{"compound": "4-layer stack of InSe in AbbA BccB CbbC AccA stacking", "system": "sites labeled bottom to top, uppercase for anions and lowercase for cations", "method": "optB86b-vdW", "remark": "not checked against measurements", "a (constrained to the monolayer lattice constant a_ML) [angstrom]": 4.022, "per-interface interlayer cohesive energy [meV Å⁻²]": 18.73, "Δφ (electrostatic potential in vacuum, above minus below) [mV]": 0.0, "perpendicular 2D polarization P_⊥ (positive from bottom to top) [pC/m]": 0.000}
{"compound": "amorphous InGaZnO4 quenched at 270 K/ps", "system": "Ga atom (bonded to 4 O; 3.87 Å from the defect) at interstitial H (charge +1; as a hydroxyl; nearest metals Ga at 2.3 Å, Ga at 2.7 Å, Zn at 2.7 Å, In at 2.8 Å and Zn at 3.0 Å)", "method": "r2SCAN meta-GGA", "remark": "not checked against measurements; a learned potential made the glass; without the cell's charged background, about 0.2 eV higher per unit of positive charge; with the core hole its sign may differ", "initial-state contribution to the Ga 1s binding energy shift from the average over Ga atoms in the defect-free film [eV]": -0.37, "initial-state Ga 1s core-level binding energy shift relative to the same atom in the defect-free structure [eV]": 0.06}
{"compound": "bilayer of WSSe (Se-W-S from the bottom) on WSe2 midway between AbA BaB and AbA CbC stacking", "system": "anion positions in capital letters, lowest plane first, strained to remove the lattice mismatch", "method": "HSE06-D3(BJ) on r²SCAN+rVV10 geometries", "remark": "not checked against measurements", "Δφ (electrostatic potential in vacuum, above minus below) [mV]": -730.4}
{"compound": "amorphous oxide with a metal composition of In:Ga:Zn = 1:3:6", "system": "10 non-hydroxyl O atoms (those within 4 Å of the defect) at interstitial H (charge +1; as a hydroxyl; nearest metals Zn at 2.5 Å, Zn at 2.7 Å, In at 2.7 Å, Zn at 2.7 Å and Ga at 2.8 Å)", "method": "r2SCAN meta-GGA", "remark": "not checked against measurements; a learned potential made the glass; includes a lasting rearrangement of the glass; without the cell's charged background, about 0.2 eV higher per unit of positive charge", "average O 1s XPS binding-energy shift (initial-state approximation, referenced to the same atoms without the defect) [eV]": 0.09}